Computed values

Zr2NiSb (space group #11) by r2SCAN → volume 19.8 Å³ per atom